Calculated properties

Task: estimate the r²SCAN shifted to the HSE06 gap result for CeAc2UO8 (P2/m).
Answer: refractive index at 38° from [001] at a wavelength of 589 nm 2.20, refractive index nb at 589 nm 2.37 and refractive index at 589 nm in a direction 43° from the a axis 2.43

Task: estimate the DFT-r2SCAN result for Ti4Ir3Pd (Pmma).
Answer: unscreened free-carrier plasma energy ħω_p 3.29 eV, smallest principal Drude plasma energy ħω_p 2.80 eV, energy of the lowest plasmon mode 12.14 eV, solar absorptance αs (opaque) 42 %, daylight transmission at 10 nm thickness 22 % and hyperbolic spectral bandwidth Δ(ħω) 0.00 eV

Task: estimate the DFT-r2SCAN result for LaPtIn₂ (Cmcm).
Answer: Fermi-level density of states 0.67 per eV per atom

Q: What does DFT-HSE06 give for KCeUS₄ (Imma)?
A: The calculated smallest direct band-gap energy Eg,dir is 2.51 eV.

Task: estimate the DFT-r2SCAN result for CaCuAgGe2 (I-4m2).
Answer: bulk modulus K 80 GPa

Q: What does r²SCAN+rVV10 give for the 121Sb Mössbauer resonance in SbAt₃Br₂Cl₆ (P1̄)?
A: The isomer shift at Sb nuclei (InSb standard) is 4.12 mm/s, the antimony nuclear quadrupole coupling e²Qq is -4.33 mm/s, the electric field gradient (EFG) Vzz at antimony nuclei is 9.87 ×10²¹ V/m² and the asymmetry parameter of the electric field gradient at Sb is 0.60.

Q: What does DFT-r2SCAN give for YFe₃Si₂ (P6/mmm)?
A: The hyperbolic spectral bandwidth Δ(ħω) is 0.00 eV and the average interband dielectric loss factor ε″ over the 800–2500 nm band is 45.

Task: estimate the r²SCAN+rVV10 result for CsTlHg₂Se₄ (I222).
Answer: 11 component of the elastic stiffness tensor in Voigt notation 50.3 GPa, 12 component of the elastic stiffness tensor in Voigt notation 17.9 GPa, 13 component of the elastic stiffness tensor in Voigt notation 12.3 GPa, 22 component of the elastic stiffness tensor in Voigt notation 28.4 GPa, 23 component of the elastic stiffness tensor in Voigt notation 9.9 GPa and 33 component of the elastic stiffness tensor in Voigt notation 21.2 GPa

Q: What does DFT-r2SCAN give for Ca₄Nb₂O₉ (P2₁/c)?
A: The nearest-neighbour bond length d(Nb–O) is 1.89 angstrom and the nearest-neighbour bond length d(Ca–O) is 2.25 angstrom.

Q: What does DFT-r2SCAN give for Ti₂PdAuAl₂ (P6̄m2)?
A: The shear elastic modulus is 63.7 GPa, the Young's modulus of elasticity is 167 GPa, the Poisson's coefficient ν is 0.31, the ρ is 7.87 g/cm^3, the bulk modulus under hydrostatic loading is 142 GPa and the Ranganathan–Ostoja-Starzewski anisotropy index is 0.41.

Task: estimate the r²SCAN+rVV10 result for Cs₃Rb₂CuSb₂ (R3̄m).
Answer: density-of-states mass of conduction electrons 0.24 mₑ, effective density of states at the conduction band edge at 300 K 2.9e+18 cm^-3, energy of the next conduction band above the lowest one 0.70 eV, effective mass (holes) 0.97 mₑ, density of states effective mass of holes 2.1 mₑ and effective density of states for holes at T = 300 K 7.6e+19 cm^-3

Task: estimate the r²SCAN+U result for PbFeCr₂F₈ (P1̄).
Answer: heat of formation -2.6 eV atom⁻¹

Task: estimate the r²SCAN+rVV10 result for CaIn₂Te₄ (I4/m).
Answer: E(VB) − E(VB−1) 0.00 eV

Q: What does r²SCAN+rVV10 give for KTaOBr4 (C2)?
A: The electron effective mass parallel to the layers is 1.2 mₑ, the density-of-states mass of conduction electrons is 4.3 mₑ, the effective density of states at the conduction band edge at 300 K is 2.2e+20 cm^-3, the energy of the next conduction band above the lowest one is 0.35 eV, the effective mass (holes) is 1.9 mₑ and the effective hole mass in the layer plane is 1.4 mₑ.

Q: What does DFT-HSE06 give for Nd2WO6 (C2/c) (remark: 4f levels left out)?
A: The calculated smallest direct band-gap energy Eg,dir is 4.27 eV, the calculated band gap including spin-orbit coupling is 4.10 eV and the calculated minimum direct band gap with spin-orbit coupling is 4.21 eV.

Task: estimate the DFT-r2SCAN result for Sc2CSe (R-3m).
Answer: heat of formation -1.4 eV atom⁻¹

Q: What does DFT-HSE06 give for AcBiOSe₂ (P4/nmm)?
A: The calculated E_gap is 1.0 eV.

Q: What does DFT-r2SCAN give for Ce₂Pd₂In (P4/mbm)?
A: The net spin moment is 0.4 μB/atom.

Q: What does DFT-r2SCAN give for MgPd₉Sn₂ (P4/mmm)?
A: The volume-normalised absorption cross-section of a small spherical particle in water over 400–700 nm is 14 μm²/μm³ and the volume-normalised absorption cross-section of a small spherical particle in water over 700–1350 nm is 3.7 μm²/μm³.

Q: What does DFT-r2SCAN give for TiB (Cmcm)?
A: The electric field gradient (EFG) Vzz at titanium nuclei is 1.52 ×10²¹ V/m², the asymmetry parameter of the electric field gradient at Ti is 0.93, the size of the Ti NMR quadrupolar coupling CQ is 9.08 MHz, the highest ν_NQR(Ti) is 1.77 MHz, the electric field gradient (EFG) Vzz at boron nuclei is -0.11 ×10²¹ V/m² and the asymmetry parameter of the electric field gradient at B is 0.27.

Q: What does DFT-r2SCAN give for CaSc3Zr2N6 (C2/m)?
A: The Ca 3d partial density of states at the Fermi level per eV per Ca atom is 0.096, the Sc 3d partial density of states at the Fermi level per eV per Sc atom is 0.21, the Zr 4d partial density of states at the Fermi level per eV per Zr atom is 0.31 and the N 2p partial density of states at the Fermi level per eV per N atom is 0.046.

Q: What does DFT-r2SCAN give for MgHf₂O₅ (Cmcm)?
A: The 44 component of the elastic stiffness tensor in Voigt notation is 63.8 GPa, the 55 component of the elastic stiffness tensor in Voigt notation is 81.3 GPa and the 66 component of the elastic stiffness tensor in Voigt notation is 38.7 GPa.

Q: What does DFT-r2SCAN give for ordered CaIn₁.₅Ga₀.₅ (P3m1)?
A: The unscreened free-carrier plasma energy ħω_p is 1.99 eV, the smallest principal Drude plasma energy ħω_p is 1.42 eV, the energy of the lowest plasmon mode is 11.84 eV, the solar absorptance αs (opaque) is 41 %, the daylight transmission at 10 nm thickness is 10 % and the hyperbolic spectral bandwidth Δ(ħω) is 0.00 eV.

Q: What does DFT-r2SCAN give for Tb₁₀Mn₁₃C₁₈ (I4̄3m) (remark: 4f moments left out)?
A: The log-log slope of magnetic moment versus volume is 2.48 and the bulk modulus under hydrostatic loading is 142 GPa.